Computed values

At the vdW-DF3-opt2 level, orthorhombic Ga2HfO5 (Cmcm, orthorhombic) (remark: doubtful) shows a hole mass (harmonic mean over directions) of 1.389 m_e. According to TASK, rhombohedral Ga2Se2S (R3m, rhombohedral) (remark: doubtful: the cells may differ in a second way, such as a distortion that only some of them made, so their differences needn't come from the stated change) has a hole mass (harmonic mean over directions) of 0.781 m_e. According to DFT (PBEsol), monoclinic SbAs3S4Te2 (Cm, monoclinic) has a hole mass (harmonic mean over directions) of 0.521 m_e. At the v2-sregTM level, rhombohedral ZnAs2Te (R3m, rhombohedral) ((0001) biaxial strain, ε = +0.5%) shows a hole mass (harmonic mean over directions) of 0.255 m_e. According to r2SCAN meta-GGA, LaTaN2O (Fmmm) (-1.5% biaxial strain in the (001) plane) has a hole mass (harmonic mean over directions) of 0.317 m_e, an energy relative to the unstrained cell of 8.505 meV/atom and a mean in-plane stress, positive in tension of -6.797 GPa. According to mTASK, hexagonal LaAlSiO (P63mc, hexagonal) has a hole mass (harmonic mean over directions) of 0.654 m_e. At the TASK level, triclinic ScPS2Se2 (P1, triclinic) shows a hole mass (harmonic mean over directions) of 1.210 m_e. At the DFT (PBEsol) level, tetragonal K2MnCl4Br2 (I4/mmm, tetragonal) (uniaxial strain ε = +2.4% along [001]) (remark: doubtful) shows a hole mass (harmonic mean over directions) of 1.227 m_e.